First-principles data

* unsupported (100) thin film of fluorite-structured CeO2 (Fm-3m) with 6 cation layers, each surface carrying 3 added HF per 29 Å²: HSE06 on r²SCAN+rVV10 geometries (remark: not checked against measurements; some molecules are loosely bound and turn easily; sensitive to the arrangement of H; the k-mesh can miss a band edge) E_vac − E_VBM averaged over both surfaces 8.49 eV, electron affinity averaged over both surfaces 5.08 eV, calculated energy gap (counting any surface states) 3.4 eV
* a free-standing (101) film of 6 cation layers cut from tetragonal (P42/nmc) Hf0.5Zr0.5O2, indexed on a 3.6 × 3.6 × 5.2 Å cell, Hf and Zr in alternate planes, with 2 H2O taken up on each face, doped with 1 La for Hf and 1 interstitial H per 45 Å² cell, dopants in the second cation layer at the face with the higher vacuum level before doping: r²SCAN+rVV10 (remark: not checked against measurements; sensitive to the arrangement of H; the k-mesh can miss a band edge) E_vac − E_VBM at the face with the higher vacuum level before doping 6.86 eV, surface ionization energy, face with the lower undoped-film vacuum level 6.90 eV, electron affinity of the surface that had the higher vacuum level before doping 2.43 eV, EA of the face with the lower vacuum level before doping 2.47 eV, calculated energy gap (counting any surface states) 4.4 eV
* freestanding (100)-oriented nonpolar Pbcn HfO2 thin film with a thickness of 6 cation layers, indexed with a = 4.9 Å, b = 5.7 Å, c = 5.2 Å, clean slab biaxially strained by -3%: r²SCAN+rVV10 (remark: the same calculation in HSE06 missed its lab check; it may have no barrier to the lower form; only metastable; the k-mesh can miss a band edge) bulk-referenced IP of the surface with the higher vacuum energy 8.29 eV, ionisation energy from the bulk band edge (face with the lower vacuum level) 8.06 eV
* a free-standing (100) film of 8 cation layers cut from rock salt (Fm-3m) GaN, 2×2 cell, with 2 H2O taken up on each face per 36 Å² cell: r²SCAN+rVV10 (remark: the same calculation in HSE06 missed its lab check; it may have no barrier to the lower form; sensitive to the arrangement of H; only metastable; the k-mesh can miss a band edge) ionization energy from the bulk VBM averaged over both surfaces 1.50 eV
* a free-standing (010) film of 6 cation layers cut from polar orthorhombic (Pca21) HfO2, polar axis c, 2×1 cell, bare, doped with 1 Si for Hf per 53 Å² cell, dopants in the outermost cation layer at the face with the higher vacuum level before doping: r²SCAN+rVV10 (remark: not checked against measurements; the k-mesh can miss a band edge) E_vac − E_VBM at the face with the higher vacuum level before doping 7.98 eV, surface ionization energy, face with the lower undoped-film vacuum level 8.12 eV, electron affinity of the surface that had the higher vacuum level before doping 3.60 eV, EA of the face with the lower vacuum level before doping 3.74 eV, calculated energy gap (counting any surface states) 4.4 eV
* free-standing (001) slab of polar orthorhombic (Pca21) Hf0.5Zr0.5O2 with 3 cation layers, P along c, Hf and Zr ordered on alternate planes, 1×2 in-plane supercell, transfer of 1 O²⁻ per 53 Å² from the negative side to the positive side: r²SCAN+rVV10 (remark: the same calculation in HSE06 missed its lab check; it may have no barrier to the lower form; only metastable; the k-mesh can miss a band edge) ionisation energy from the bulk band edge (polarisation's positive face) 8.51 eV, IE from the bulk valence band edge (P⁻ face) 7.75 eV
* freestanding rutile-type GeO2 (P42/mnm) nanosheet with (110) faces and a thickness of 4 cation layers, (2×1) surface cell of 36 Å², 2 HCl adsorbed per side: r²SCAN+rVV10 (remark: not checked against measurements; sensitive to the arrangement of H; the k-mesh can miss a band edge) E_vac − E_VBM averaged over both surfaces 6.29 eV, electron affinity averaged over both surfaces 5.14 eV, calculated energy gap (counting any surface states) 1.1 eV
* vacuum-separated ZrO2 (100) slab containing 6 cation planes and constructed from the cubic structure (space group Fm-3m), each surface carrying 1 added H2O per 26 Å²: HSE06 on r²SCAN+rVV10 geometries (remark: not checked against measurements; the film left that phase as it relaxed, and what it became depends on the search; sensitive to the arrangement of H; the k-mesh can miss a band edge) E_vac − E_VBM averaged over both surfaces 7.57 eV, electron affinity averaged over both surfaces 2.20 eV, calculated energy gap (counting any surface states) 5.4 eV
* a free-standing (101) film of 6 cation layers cut from tetragonal (P42/nmc) HfO2, indexed on a 3.6 × 3.6 × 5.2 Å cell, with 2 H2O taken up on each face, doped with 2 Gd for Hf and 1 O vacancy per 45 Å² cell, dopants in the middle layers: one-shot HSE06 on r²SCAN+rVV10 orbitals and geometries (remark: not checked against measurements; the doped film is only metastable; sensitive to the arrangement of H; the k-mesh can miss a band edge; 4f levels left out) E_vac − E_VBM at the face with the higher vacuum level before doping 7.72 eV, surface ionization energy, face with the lower undoped-film vacuum level 6.80 eV, electron affinity of the surface that had the higher vacuum level before doping 2.55 eV, EA of the face with the lower vacuum level before doping 1.64 eV, calculated energy gap (counting any surface states) 5.2 eV
* a free-standing (-111) film of 6 cation layers cut from monoclinic (P21/c) Hf0.5Zr0.5O2, Hf and Zr in alternate planes, bare, doped with 1 Zn for Hf and 1 O vacancy per 44 Å² cell, dopants in the middle layers: one-shot HSE06 on r²SCAN+rVV10 orbitals and geometries (remark: not checked against measurements; the k-mesh can miss a band edge) E_vac − E_VBM at the surface with the higher E_vac 7.63 eV, ionization potential (IP) at the face with the lower vacuum level 7.13 eV, E_vac − E_CBM at the surface with the higher vacuum level 2.69 eV, EEA on the low-vacuum-level side of the slab 2.19 eV, calculated energy gap (counting any surface states) 4.9 eV
* (-201) slab in vacuum with 6 cation layers cleaved from bulk θ-Al2O3 (space group C2/m), hkl for a 11.8 × 2.9 × 5.6 Å cell, 2×1 in-plane cell, +2 H2O per face per 41 Å²: r²SCAN+rVV10 (remark: the same calculation in HSE06 missed its lab check; sensitive to the arrangement of H; the k-mesh can miss a band edge) ionization energy from the bulk VBM averaged over both surfaces 8.04 eV
* substrate-free (001) film of beta-Ga2O3 (C2/m) made up of 6 cationic layers, indexed with a = 12.2 Å, b = 3.0 Å, c = 5.8 Å, clean slab biaxially strained by -2%: one-shot HSE06 on r²SCAN+rVV10 orbitals and geometries (remark: not checked against measurements; the k-mesh can miss a band edge) E_vac − E_VBM averaged over both surfaces 9.34 eV, electron affinity averaged over both surfaces 6.17 eV, calculated energy gap (counting any surface states) 3.2 eV
* freestanding rutile-type TiO2 (P42/mnm) nanosheet with (001) faces and a thickness of 10 cation layers, 2×2 cell, on both faces each of 4 O replaced by 2 F, 84 Å² cell: one-shot HSE06 on r²SCAN+rVV10 orbitals and geometries (remark: this method missed its lab check; the k-mesh can miss a band edge) ionization energy from the bulk VBM averaged over both surfaces 9.32 eV
* free-standing (001) slab of polar orthorhombic (Pca21) Hf0.5Zr0.5O2 with 6 cation layers, c polar axis, Hf and Zr ordered in alternate planes, 1×2 lateral cell, 2 pairs of OH⁻ (positive face) and H⁺ (negative face), 1 Ba at Hf sites plus 1 O vacancy per 53 Å² cell, dopants in the innermost layers: r²SCAN+rVV10 (remark: not checked against measurements; sensitive to the arrangement of H; the k-mesh can miss a band edge) IE (positive polar face) 6.46 eV, ionisation energy at the polarisation's negative face 5.92 eV, electron affinity of the positive polar surface 2.50 eV, depth of the conduction band minimum below the vacuum level of the negative polar face 1.96 eV, calculated energy gap (counting any surface states) 4.0 eV
* vacuum-separated ZrO2 (001) slab containing 6 cation layers and constructed from the monoclinic structure (space group P21/c), 2×1 surface cell, unpassivated surfaces, 2 Ga_Zr and 1 V_O per 54 Å² supercell, dopants in the first (outermost) cation layer: r²SCAN+rVV10 (remark: not checked against measurements; the k-mesh can miss a band edge) vacuum level on the side nearer the dopants minus the valence band edge energy 7.86 eV, ionization energy I of the face farther from the dopants 7.89 eV, EA (surface nearest the dopants) 3.83 eV, χ (surface far from the dopants) 3.86 eV, calculated energy gap (counting any surface states) 4.0 eV
* freestanding rutile-type TiO2 (P42/mnm) nanosheet with (110) faces and a thickness of 6 cation layers, 2×1 cell, bare, 1 Al_Ti + 1 H_i per 38 Å² cell, dopants in the middle layers: r²SCAN+rVV10 (remark: not checked against measurements; the k-mesh can miss a band edge) E_vac − E_VBM at the surface with the higher E_vac 7.72 eV, ionization potential (IP) at the face with the lower vacuum level 7.51 eV, E_vac − E_CBM at the surface with the higher vacuum level 5.51 eV, EEA on the low-vacuum-level side of the slab 5.31 eV, calculated energy gap (counting any surface states) 2.2 eV
* freestanding rutile-type TiO2 (P42/mnm) nanosheet with (110) faces and a thickness of 6 cation layers, bare 2×1 supercell of 38 Å² with 2 Gd substituting for Ti and 1 O vacancy, dopants in cation layer 2 from the surface: r²SCAN+rVV10 (remark: not checked against measurements; the k-mesh can miss a band edge; 4f levels left out) vacuum level on the side nearer the dopants minus the valence band edge energy 7.96 eV, ionization energy I of the face farther from the dopants 7.69 eV, EA (surface nearest the dopants) 5.55 eV, χ (surface far from the dopants) 5.28 eV, calculated energy gap (counting any surface states) 2.4 eV
* unsupported 6-cation-layer ZrO2 (001) slab cleaved from the antipolar Pbca phase, indexing cell 10.1 × 5.3 × 5.1 Å, adsorbates: none, defects per 53 Å² cell: 2 Al_Zr and 1 V_O, dopant location: middle layers: one-shot HSE06 on r²SCAN+rVV10 orbitals and geometries (remark: not checked against measurements; the doped film is only metastable; the k-mesh can miss a band edge) E_vac − E_VBM at the surface with the higher E_vac 7.85 eV, ionization potential (IP) at the face with the lower vacuum level 7.51 eV, E_vac − E_CBM at the surface with the higher vacuum level 3.05 eV, EEA on the low-vacuum-level side of the slab 2.71 eV, calculated energy gap (counting any surface states) 4.8 eV
* vacuum-separated HfO2 (001) slab containing 6 cation layers and constructed from the monoclinic structure (space group P21/c), 2 × 1 lateral supercell, no passivation, Nb_Hf ×1 and N_O ×1 per 53 Å² cell, dopants in the mid-slab layers: one-shot HSE06 on r²SCAN+rVV10 orbitals and geometries (remark: not checked against measurements; the k-mesh can miss a band edge) E_vac − E_VBM at the surface with the higher E_vac 8.17 eV, ionization potential (IP) at the face with the lower vacuum level 8.03 eV, E_vac − E_CBM at the surface with the higher vacuum level 3.60 eV, EEA on the low-vacuum-level side of the slab 3.46 eV, calculated energy gap (counting any surface states) 4.6 eV